Simulation summary

1. InGaPAs in R3m, -0.5% biaxial strain parallel to (0001): GGA-PBEsol (remark: doubtful: the gap is so narrow that the bands may be crossed or inverted) calculated smallest valence-to-conduction band gap at the same k-point 0.098 eV
2. Al5P4As in I-4, -3% biaxial strain in the (001) plane: GGA-PBEsol (remark: without LO-TO splitting) highest phonon wavenumber at q = 0 (without LO–TO splitting) 452 cm-1
3. hafnium diselenide (HfSe2), two-dimensional crystal: r²SCAN conduction-band effective mass 0.37 m_e
4. Al3NPSb in Cm, +1% [100] uniaxial strain: r²SCAN electronic density of states near the Fermi level (within about 0.2 eV) 0.138 states/eV per atom, strain energy Es 0.957 meV per atom, σ_uniaxial (tensile > 0) 1.594 GPa
5. TiTa2Nb2Ru5 in P4/mmm, +1.5% biaxial strain parallel to (001): r²SCAN lattice constant a 3.109 Å, c-axis length 16.30 Å, crystal density 11.60 g/cm^3, average nearest-neighbour interatomic distance 2.701 Å, shortest Ru–neighbor distance in the first coordination shell 2.674 Å, maximum first-shell bond length around ruthenium 3.153 Å
6. RuCoAl2 in P4/mmm: MACE-MPA-0 (machine-learned potential) lowest zone-center optical phonon frequency (negative if imaginary) 165.1 cm-1
7. Ca2TiSnO6 in P4/mmm: LAK (remark: doubtful) conduction-band effective mass 0.70 m_e
8. Rb4PCl in P-6m2, pressurized to 2 GPa: TPSS calculated band gap Eg 0.66 eV
9. cubic scandium nitride, pressurized to 10 GPa: GGA-PBE electronic density of states near the Fermi level (within about 0.2 eV) 0.025 states/eV per atom
10. SrYCoO4 in I4mm: MACE-MPA-0 (machine-learned potential) atomic volume 12.5 Å³/atom
11. CaPbHf2O6 in Amm2: PBE0@PBE calculated smallest valence-to-conduction band gap at the same k-point 5.183 eV
12. HfTaC2 in R-3m: GGA-PBEsol atomic volume 11.6 Å³/atom
13. Al5NP2As2 in R3m: GGA-PBE crystal density 3.040 g/cm^3, average nearest-neighbour interatomic distance 2.264 Å, lattice constant a 3.816 Å, c-axis length 46.86 Å, mean first-shell distance at the Al site 2.332 Å
14. Ga2Al4SbAs5 in P3m1: GFN1-xTB (tight binding) atomic volume 23.1 Å³/atom
15. Zn2Cl3Br in P-6m2: GGA-PBEsol atomic volume 24.4 Å³/atom
16. MnCo7 in P4/mmm: GGA-PBE electronic density of states near the Fermi level (within about 0.2 eV) 1.255 states/eV per atom, spin polarization near the Fermi level -69.69 %, maximum local spin moment 3.007 Bohr magnetons